Calculated properties

hybrid DFT (HSE06) predicts that NiIr7 (space group Fm-3m) has an enthalpy of formation of 0.00 eV atom⁻¹.
hybrid DFT (HSE06) predicts that tetragonal NaAg₂Cl₃ (space group I4/mmm, #139) has an enthalpy of formation of -1.05 eV atom⁻¹.
hybrid DFT (HSE06) gives cubic Nb₂VMo (space group F4̄3m, #216) (remark: doubtful: it includes the strain energy of another functional's geometry) an enthalpy of formation of -0.01 eV atom⁻¹.
TPSS gives PdNiCuGa (space group I-4m2) an enthalpy of formation of -0.38 eV atom⁻¹.
rSCAN gives hexagonal LaPtSb (space group P6₃mc, #186) an enthalpy of formation of -1.33 eV atom⁻¹.
DFT (r2SCAN) gives tetragonal AgTlTe (space group P4/nmm, #129) an enthalpy of formation of -0.25 eV atom⁻¹. In experiments on AgTlTe (Pnma), the formation enthalpy is -63.6 kJ/mol (298 K, EMF).
DFT (r2SCAN) gives tetragonal Ba₂Al₄Si₃As (space group P4̄m2, #115) an enthalpy of formation of -0.34 eV atom⁻¹.
DFT (LDA) predicts that GeSi5C2 (space group Pmm2) has an enthalpy of formation of 0.22 eV atom⁻¹.
DFT-PBEsol predicts that hexagonal CaAg₃B (space group P6̄m2, #187) has an enthalpy of formation of 0.24 eV atom⁻¹.
hybrid DFT (HSE06) gives Ga5N2PAs2 (space group R3m) an enthalpy of formation of -0.18 eV atom⁻¹.
r²SCAN+SOC predicts that hexagonal Ti₆ZnAs₂ (space group P6̄2m, #189) has an enthalpy of formation of -0.67 eV atom⁻¹.
vdW-DF-C09 gives monoclinic TiRhCu (space group C2/c, #15) (remark: doubtful: it includes the strain energy of another functional's geometry) an enthalpy of formation of -0.48 eV atom⁻¹.
PET-MAD-S 1.6+D3(BJ) (machine-learned potential) gives trigonal ordered Cd₀.₇₅Zn₀.₂₅S₀.₂₅Te₀.₇₅ (space group P3m1, #156) an enthalpy of formation of -0.59 eV atom⁻¹.
rVV10 gives orthorhombic Au₂In₂B (space group Immm, #71) (remark: doubtful: it includes the strain energy of another functional's geometry) an enthalpy of formation of 0.35 eV atom⁻¹.
optB88-vdW gives monoclinic Hf₃Se₄Te₂ (space group C2/m, #12) an enthalpy of formation of -1.24 eV atom⁻¹.
TM predicts that rhombohedral BaWF₆ (space group R3̄m, #166) (remark: doubtful: a missing or small moment may come from starting with too little spin, or none) has an enthalpy of formation of -2.90 eV atom⁻¹.
DFT-PBEsol gives orthorhombic CuGe₂Bi₃ (space group Imm2, #44) an enthalpy of formation of 0.26 eV atom⁻¹.
DFT (r2SCAN) predicts that orthorhombic VW₃N₄ (space group Amm2, #38) has an enthalpy of formation of -0.51 eV atom⁻¹.
optB88-vdW predicts that CuAlSSe (space group I212121) has an enthalpy of formation of -0.84 eV atom⁻¹.
r²SCAN+rVV10 predicts that CoPSe (space group P213) has an enthalpy of formation of -0.48 eV atom⁻¹.
MACE-MPA-0 (machine-learned potential) gives tetragonal TiCoAl (space group I4mm, #107) an enthalpy of formation of -0.44 eV atom⁻¹.
r²SCAN+SOC gives hexagonal ZrAg₃ (space group P6₃/mmc, #194) an enthalpy of formation of 0.05 eV atom⁻¹.
DFT (r2SCAN) predicts that tetragonal CaCrMnP₂ (space group I4̄m2, #119) (remark: doubtful: it relaxed to a cell whose proportions differ from the given one's by over 8%) has an enthalpy of formation of -0.78 eV atom⁻¹.
DFT (LDA) predicts that tetragonal PtNi₅ (space group P4/mmm, #123) (remark: doubtful: it includes the strain energy of another functional's geometry) has an enthalpy of formation of 0.04 eV atom⁻¹.